{"compound": "InGa2As3 (indium gallium arsenide)", "space_group": "C2221, #20", "method": "PET-OMat-S (machine-learned potential)", "formation enthalpy [eV atom⁻¹]": -0.29}
{"compound": "Sn5Ge3Si2", "space_group": "Cm, #8", "method": "DFT-HSE06", "remark": "doubtful: it includes the strain energy of another functional's geometry", "formation enthalpy [eV atom⁻¹]": 0.08}
{"compound": "silver aluminium selenide", "space_group": "P-4m2, #115", "method": "DFT-PBEsol", "formation enthalpy [eV atom⁻¹]": -0.54}
{"compound": "SrCaRuH6 (strontium calcium ruthenium hydride)", "space_group": "F-43m, #216", "method": "DFT-PBEsol", "formation enthalpy [eV atom⁻¹]": -0.65}
{"compound": "LaPtZn", "space_group": "P-6m2", "method": "rev-vdW-DF2", "formation enthalpy [eV atom⁻¹]": -0.85}
{"compound": "Sc2SbTe", "space_group": "P-6m2, #187", "method": "DFT-r2SCAN", "formation enthalpy [eV atom⁻¹]": -1.29}
{"compound": "LiBGeO4", "space_group": "I-4, #82", "method": "DFT-PBEsol", "formation enthalpy [eV atom⁻¹]": -2.18}
{"compound": "Ti4ZnC2P", "space_group": "P-6m2", "method": "r²SCAN+SOC", "formation enthalpy [eV atom⁻¹]": -0.89}
{"compound": "Au2In2Se3S", "space_group": "Pm", "method": "r²SCAN+D3(BJ)", "formation enthalpy [eV atom⁻¹]": -0.46}
{"compound": "GaAl6P7 (gallium aluminum phosphide)", "space_group": "I-4m2, #119", "method": "r²SCAN+rVV10", "formation enthalpy [eV atom⁻¹]": -0.70}
{"compound": "intermetallic MgNi", "space_group": "P4/mmm, #123", "method": "PET-OMat-S (machine-learned potential)", "formation enthalpy [eV atom⁻¹]": -0.15}
{"compound": "intermetallic CrPt2Pd", "space_group": "P4/mmm, #123", "method": "DFT-HSE06", "formation enthalpy [eV atom⁻¹]": -0.32}